Computed values

## α-cristobalite SiO2(101) with 4.9 single silanols per nm², band of the C-H stretch of CH2 bonded to two C (mixed with the symmetric C-H stretch of CH2 bonded to two C; one mode per cell) at the reacting site after the step O-H* + Ir(EtCp)(cod) → O-Ir(cod)* + EtCpH (cod = 1,5-cyclooctadiene), 1.6 nm² cell
GGA-PBEsol results
remark: such values missed their lab check in r2SCAN+rVV10; another conformer than in r2SCAN+rVV10; the product may have lower forms
harmonic wavenumber: 2925 cm-1